DFT results

Crystal; Symmetry; System; Theory; (V − V_0)/V_0 [%]
CsYO2; P6_3/mmc; at 4.5 GPa; DFT-PBEsol; -4.524
Sc3GaO6; R3; at 5 GPa; DFT-PBEsol; -3.046
Si4C3Ge; P3m1; at 1.5 GPa; rev-vdW-DF2; -1.988
CrAl3O6; R3; at 6 GPa; DFT-PBE; -2.507
PbSiS4; I-4; at 6 GPa; DFT-PBEsol; -18.18
PbHgSSe; R3m; at 3 GPa; rev-vdW-DF2; -6.928
SrLi4CTe; R3m; at 6 GPa; DFT-PBE; -13.23
AgPbAs; P4_2/mmc; at 3 GPa; DFT-PBEsol; -5.977